formula  symmetry  case  theory  remark  result
Bi1 Br2 Ca8 Sb1 Te4  C222, No. 21  -  r2SCAN  -  directional harmonic mean hole mass ⟨1/mh*⟩⁻¹ 0.351 mₑ; median optical excitation energy 4.702 eV; mixing enthalpy with respect to Cccm Ca4BiTe2Br and Cccm Ca4SbTe2Br 0.032 meV atom⁻¹
Ca3 Sr1 Zn1  Cm, No. 8  -  MACE-MPA-0 (machine-learned potential)  -  K0 19 GPa
SbP5  Cm  As substituting for P (site 2 of 5), 1 in 30  HSE06+D3(BJ)  -  calculated largest energy gap near the Fermi level 0.246 eV; calculated energy gap between occupied and unoccupied states 0.246 eV
As2 Cs1 In1 Mg1  C2/m, No. 12  -  MS0  -  directional harmonic mean hole mass ⟨1/mh*⟩⁻¹ 0.820 mₑ
FePt2Ni6  C2/m  -  HSE06  doubtful: the cells may be in different spin or electronic states, so their differences needn't come from the stated change  magnetization M 0.97 Bohr magnetons per atom
Cs1 F2  I4/mmm, No. 139  potassium replacing cesium, dopant: K, 20%  PBEsol  -  near-Fermi-level density of states (DOS, window half-width ≈ 0.4 eV) 0.539 states/eV per atom
S1 Se1 Si1  P21/c, No. 14  -  N12  -  calculated band gap 2.94 eV
NaNiAsO4  R-3  Mo substituting for As, 1 in 6  r2SCAN  -  calculated largest energy gap near the Fermi level 1.652 eV; calculated energy gap between occupied and unoccupied states 0.413 eV
B4 Nb1 Ta3  Pm-3m, No. 221  -  r2SCAN  -  near-Fermi-level density of states (DOS, window half-width ≈ 0.4 eV) 0.193 states/eV per atom; mixing enthalpy with respect to Fm-3m TaB and Fm-3m NbB -0.579 meV atom⁻¹
Au1 Pt2 Sr6  P-31m, No. 162  (11-20)-oriented surface, 11.1 Å thin film  r2SCAN  -  workfunction 2.61 eV
Pd3 Pt2 Zn2  -  (100)-cut slab, thickness ≈ 13 Å, indices referred to the ordered cell, Ni substituted for the outermost Pd  r2SCAN  doubtful  workfunction 4.62 eV
CdPbAsSb  I212121  -  r2SCAN  -  near-Fermi-level density of states (DOS, window half-width ≈ 0.4 eV) 0.148 states/eV per atom
Ba1 Cr1 F8 Sr2  P-1, No. 2  (110)-oriented surface, 7.1 Å thin film  PBEsol  -  max. atomic spin moment ms 3.166 μB
As2 Cu1 Y1  I4/mmm, No. 139  (100)-oriented surface, 9.6 Å thin film  SevenNet-l3i5 (machine-learned potential)  -  surface energy 0.89 J/m2
Mo1 Re1 S4  Pm, No. 6  nanosheet, 2 layers thick  HSE06+D3(BJ)  doubtful  VBM depth below vacuum 5.18 eV
As2 P1 Pd8  P-1, No. 2  -  PBEsol  -  near-Fermi-level density of states (DOS, window half-width ≈ 0.4 eV) 0.354 states/eV per atom
Mg3 Rh1 Sc4  P4/mmm, No. 123  -  r2SCAN  -  cell volume per atom 21.7 A^3/atom
As1 Cs2 Tl1  P21/m, No. 11  mercury replacing thallium, dopant: Hg, 12.5%  N12-SX  doubtful: a missing or small moment may come from starting with too little spin, or none  calculated energy gap between occupied and unoccupied states 0.000 eV; total spin moment per cell 0.000 μB; max. atomic spin moment ms 0.000 μB
Ba1 Pd1 Zn2  Cmcm, No. 63  (110)-oriented surface, 11.8 Å thin film  OFR2  -  calculated band gap 0.00 eV
Hg1 Mg1 S2 Se2 Zn2  Cm, No. 8  -  HSE06  -  cell volume per atom 23.7 A^3/atom
TaPt2S2Se4  Cm  sheet, 1 layer  LDA  -  calculated band gap 0.00 eV
Ag3 Cu2 Pt1  Cm, No. 8  -  r2SCAN  -  cell volume per atom 15.0 A^3/atom
Ag2 Ba1 Bi2  P-1, No. 2  zinc replacing silver (6-fold site), 1 out of 12  r2SCAN  -  energy of substitution -0.16 eV
S1 Sc5 Se4  Immm, No. 71  (010)-oriented surface, 5.3 Å thin film  HSE06  -  workfunction 3.26 eV